Simulation summary

We ran r2SCAN on the (010) face of Pb$_{2}$ZrS$_{4}$ [#55] and found that its surface energy is 0.20 J/m². When Pr$_{3}$GaO$_{6}$ [#36] is calculated with G0W0 from r²SCAN (remark: 4f levels left out), the calculated least direct gap by G0W0, before the exciton is 5.93 eV. When Pr$_{2}$MgGeO$_{6}$ [#148] is calculated with HSE06, the volume is 11.5 Å³ per atom. We ran QSGW on cesium hypophosphite (CsH$_{2}$PO$_{2}$) [#62] and found that its least direct gap by QSGW is 10.53 eV. When Fe$_{2}$Zn$_{3}$ [#139] is calculated with r²SCAN+rVV10, the largest atomic moment is 2.75 μB, the magnetisation is 0.94 T, the size of the spin polarisation at Fermi level is 41 % and the lead of parallel spins over the best other order is 21 meV per magnetic atom. We ran HSE06 on ordered MgTe$_{0.25}$Se$_{0.5}$S$_{0.25}$ [#31] and found that its calculated least direct gap is 3.63 eV. When Al2Si2O7 [P21/c] is calculated with r2SCAN, the bulk modulus is 150 GPa. We ran Boltzmann equation in r²SCAN, with Ca's mass set to 20 on Ca$_{2}$TiSnSi$_{2}$O$_{10}$ [#2] (temperature: 300, mass of: Ca, mass: 20.0) and found that its mean lattice thermal conductivity at 300 K by the Boltzmann equation in r2SCAN, with one element's mass changed is 2.96 W/(m K), its lattice thermal conductivity in its best direction at 300 K by the Boltzmann equation in r2SCAN, with one element's mass changed is 3.36 W/(m K), its lattice thermal conductivity in its worst direction at 300 K by the Boltzmann equation in r2SCAN, with one element's mass changed is 2.36 W/(m K), its ratio of the best direction's lattice thermal conductivity to the worst's at 300 K by the Boltzmann equation in r2SCAN, with one element's mass changed is 1.42, its mean lattice thermal conductivity with one isotope of each element at 300 K by the Boltzmann equation in r2SCAN, with one element's mass changed is 2.97 W/(m K) and its mean width of the phonons, as a share of their frequency, at 300 K by the Boltzmann equation in r2SCAN, with one element's mass changed is 4.70 %. When γ-C2S [#62] is calculated with HSE06 (remark: without LO-TO splitting), the top optical phonon is 939 cm⁻¹. When BaLaCuTe$_{3}$ [#62] is calculated with r²SCAN+rVV10, the calculated band gap is 1.01 eV. When TiMo$_{3}$Mn$_{2}$B$_{4}$ [#38] is calculated with r2SCAN, the energy of formation is -0.57 eV per atom. We ran r2SCAN on the (11-20) surface of Zn2TiON2 [P63mc] and found that its surface energy is 1.54 J/m². When inverse trirutile Cr2WO6 [P42/mnm] is calculated with r²SCAN+U, the lowest optical vibration is 96 cm⁻¹. When LiNbO3-type magnesium metastannate is calculated with r²SCANh, the calculated band gap is 4.14 eV. In experiments on MgSnO3 (phase not stated), the optical gap is 3.38 eV (film, direct allowed, spray-deposited from 1:1 Mg:Sn solution, annealed at 500 C, Tauc plot). When copper chromium diselenide (CuCrSe$_{2}$) [#160] is calculated with r2SCAN, the bulk modulus is 83 GPa. We ran Boltzmann equation in r²SCAN+U on chromium antimonate (CrSbO$_{4}$) [#65] (remark: without scattering by spins) and found that its ratio of the best direction's lattice thermal conductivity to the worst's at 300 K by the Boltzmann equation in r2SCAN+U is 2.18, its lattice thermal conductivity in its worst direction at 300 K by the Boltzmann equation in r2SCAN+U is 34.77 W/(m K), its mean lattice thermal conductivity at 300 K by the Boltzmann equation in r2SCAN+U is 52.07 W/(m K) and its mean lattice thermal conductivity in r2SCAN+U at 300 K in grains of 20 nm is 12.85 W/(m K).